Computed values

| Compound | System | Theory | Remark | Vacancy-hop activation energy relative to Zr self-diffusion (migration barrier difference minus binding energy) [eV] |
|---|---|---|---|---|
| Al at an Zr site in a-Zr61Ni39 | site-averaged | r2SCAN meta-GGA | this method missed its lab check; a learned potential made the glass; only 1 site gave a value; sites were chosen for an easy hop of the host's atom | 0.61 |
| Al on Zr's site in amorphous Ni50Zr50 | mean over sites | RPBE on r2SCAN geometries | the same calculation in r2SCAN missed its lab check; a learned potential made the glass; some hops differ from the host atom's; only 2 sites gave a value; sites were chosen for an easy hop of the host's atom | 0.22 |
| Mo at an Zr site in a-Ni50Zr50 | site-averaged | r2SCAN meta-GGA | this method missed its lab check; a learned potential made the glass; only 1 site gave a value; sites were chosen for an easy hop of the host's atom | 0.92 |
| Mo at an Zr site in a-Ru50Zr50 | site-averaged | r2SCAN meta-GGA | this method missed its lab check; a learned potential made the glass; only 1 site gave a value; sites were chosen for an easy hop of the host's atom | 0.48 |
| Sb at an Zr site in a-Zr61Ni39 | site-averaged | RPBE on r2SCAN geometries | the same calculation in r2SCAN missed its lab check; a learned potential made the glass; only 1 site gave a value; sites were chosen for an easy hop of the host's atom | 0.02 |
| Rh at an Zr site in a-Ru50Zr50 | site-averaged | PBEsol on r2SCAN geometries | the same calculation in r2SCAN missed its lab check; a learned potential made the glass; some hops end in hardly any well; only 1 site gave a value; sites were chosen for an easy hop of the host's atom | 0.18 |
| W at an Zr site in a-Ru50Zr50 | site-averaged | r2SCAN meta-GGA | this method missed its lab check; a learned potential made the glass; only 1 site gave a value; sites were chosen for an easy hop of the host's atom | 0.51 |
| Al at an Zr site in a-Ru50Zr50 | site-averaged | RPBE on r2SCAN geometries | the same calculation in r2SCAN missed its lab check; a learned potential made the glass; only 1 site gave a value; sites were chosen for an easy hop of the host's atom | -0.06 |